Q: What does r2SCAN+rVV10 give for the reaction HfCp2Me2 → Hf(C5H5)2Me* + Me* (HfCp2Me2 = bis(cyclopentadienyl)dimethylhafnium) on amorphous Al2O3 surface with an OH density of 7.2 nm⁻² (in-plane cell area 1.11 nm²) (remark: this method missed its lab check on barriers; one patch of a glass that a learned potential made; other bonds change too; the slab has a lower form)?
A: The transition-state energy relative to the separated reactants is 0.15 eV.

Task: estimate the r2SCAN+rVV10 result for the reaction O-Hf(OiPr)3* + H2O → O-Hf(OH)(OiPr)2* + iPrOH (co-reactant's ligand exchange; following O-H* + Hf(OiPr)4 → O-Hf(OiPr)3* + iPrOH; the grafted Hf is bonded to one O and one OH of the surface) on α-cristobalite SiO2(101) with 4.9 Q3 silanols (single Si-OH) per nm² (in-plane supercell area 1.63 nm²) (remark: the reference surface relaxed to a lower form).
Answer: formed Hf-O bond length in the final state (FS) 2.03 Å

Q: What does PBEsol give for Ti diffusion in bulk hcp Ru (remark: the same calculation in r2SCAN missed its lab check)?
A: The overall diffusion activation energy (migration plus any defect formation) is 5.33 eV.

Task: estimate the transition-state theory on optB88-vdW//r2SCAN+rVV10 result for the reaction O-H* + Hf(OtBu)4 → O-Hf(OtBu)3* + tBuOH (Hf(OtBu)4 = tetrakis(tert-butoxo)hafnium) at a full inhibitor layer of acetic acid (bound by AcOH + OH* → C2H3O2* + H2O; 6.7 per nm²), less one molecule per cell, on amorphous HfO2 surface with an OH density of 6.7 nm⁻² (10 Pa gas pressure, 1.19 nm² cell) (remark: not checked against measurements; a higher saddle may lie on the way; a surface atom is drawn up, over an unknown barrier; an unconfirmed saddle; one patch of a glass that a learned potential made; with estimated vibrations).
Answer: log10 kr (reverse reaction, kr in s⁻¹) at 250 °C 9.5 and log10 of the reactive uptake coefficient at 250 °C -8.1

Task: estimate the r²SCAN result for a substitutional chlorine impurity (Cl_O) in an amorphous oxide of In and Ga in the atomic ratio 1:5 (for EF at the conduction band minimum and ½Cl2 and ½O2 reservoirs, at the oxygen site formerly bound to gallium at 1.87, 1.91 and 1.92 Å) (remark: a learned potential made the glass; not checked against measurements; one site in one model).
Answer: E^f (q = +1) 2.01 eV

Q: What does LAK on r2SCAN geometries give for an O atom (bonded to 3 In; to 3 In and 1 Ga without the defect; 2.88 Å from the defect) at an O vacancy holding one H (charge +1; as H on metal; the missing O was bonded to 2 In and 2 Zn; nearest metals In at 2.1 Å, In at 2.3 Å, Zn at 2.5 Å, Zn at 3.1 Å and In at 3.7 Å) in a-In–Ga–Zn–O with cation ratio In:Ga:Zn = 2:1:2 (remark: such values missed their lab check; a learned potential made the glass; the sign means little, as η is near 1)?
A: The NQCC C_Q for ¹⁷O is 3.18 MHz.

Task: estimate the r²SCAN result for InGaZnO4 (R3m) with Ce on 11.1% of the Ga sites (1.4×10²¹ cm⁻³) (crystal with Ga and Zn in separate layers, periodic array of neutral dopants, at the undoped r2SCAN lattice, no spin-orbit coupling) (remark: not checked against measurements; dopant states pin the Fermi level, so the carrier count is an estimate).
Answer: mean energy of the second-lowest majority-spin Ce f level in the conduction band (above the valence band edge) 3.44 eV, bottom of the second-lowest majority-spin Ce f level in the conduction band (above the valence band edge) 3.28 eV, top of the second-lowest majority-spin Ce f level in the conduction band (above the valence band edge) 3.76 eV, filling of the second-lowest majority-spin Ce f level in the conduction band 0.0 % and share on Ce of the second-lowest majority-spin Ce f level in the conduction band 93 %

Q: What does PBEsol on r2SCAN+rVV10 geometries give for a freestanding (011)-oriented nonpolar Pbcn ZrO2 thin film with a thickness of 8 cation layers (indexed in a 5.0 × 5.6 × 5.2 Å basis, double-sided H2O adsorption, 2 per side per 38 Å² cell) (remark: the same calculation in r2SCAN+rVV10 missed its lab check; the Pbcn crystal isn't quite a minimum; it may have no barrier to the lower form; only metastable)?
A: The surface energy σ (mean of both faces, relative to the crystal and free H2O at 0 K) is 0.3 J m⁻².

Task: estimate the r2SCAN ΔSCF on r2SCAN+rVV10 geometries result for a Si atom (in CH3Cl2Si; bonded to C and 2 Cl, and to Rh of the surface) of reacted SiMeCl3 (split into CH3Cl2Si (on Rh) and Cl (on Rh)) on bare Rh(111) surface (1.01 nm⁻² coverage) (remark: not checked against measurements; other products may be lower).
Answer: core-level Si 2p3/2 binding-energy shift (relative to Si bonded to C and 3 Cl in gaseous SiMeCl3, after adding the adsorbate-free surface's work function) -3.13 eV, initial-state part of the Si 2p3/2 shift (relative to Si bonded to C and 3 Cl in gaseous SiMeCl3, after adding the adsorbate-free surface's work function) -0.37 eV and final-state (screening) part of the Si 2p3/2 shift (relative to Si bonded to C and 3 Cl in gaseous SiMeCl3, after adding the adsorbate-free surface's work function) -2.76 eV

Task: estimate the PBEsol ΔSCF on r2SCAN+rVV10 geometries result for an N atom (bonded to 2 C and Sn, and to In of the surface) of intact adsorbed Sn(NMe2)4 on bare a-InGaZnO4 (0.86 nm⁻² coverage) (remark: not checked against measurements; one small patch, and a learned potential made the glass).
Answer: N 1s core-level shift relative to N bonded to 2 C and Sn in gas-phase Sn(NMe2)4 0.54 eV

Q: What does r2SCAN+rVV10//rev-vdW-DF2 give for CH3O* on Al-terminated θ-CuAl2(001) (remark: the same calculation in rev-vdW-DF2 missed its lab check)?
A: The formation energy referenced to gas-phase CH4, H2O and H2 is -0.57 eV.

Task: estimate the LC-ωPBE-D3(BJ)/SMD//B3LYP-D4 result for the reaction in which H3PO4 cleaves the Ti–N bond of Ti(OH)3-NH2, a model fragment of an oxidised titanium nitride surface, in an aqueous medium (3 additional explicit water molecules, 1 M etchant, pathway in which the metal first binds the incoming group) (remark: this method missed its lab check; the change with temperature is unreliable; the metal has fewer neighbors than in many solids, so may react far more easily than its film; the metal may hold too few waters; ωB97M-V's barriers on metals are below measured ones).
Answer: log10 of the pseudo-first-order Eyring rate constant per bond in s⁻¹ at 80 °C and 1 mol/L etchant 6.3 and log10 of the pseudo-first-order Eyring rate constant per bond in s⁻¹ at 160 °C and 1 mol/L etchant 7.8